Simulation summary

- MoO₂ on Mo(111): rev-vdW-DF2 shortest bond from adsorbate Mo to surface Mo 2.46 Å, shortest bond from adsorbate O to surface Mo 2.06 Å, Mo-O bond length within the adsorbate 1.98 Å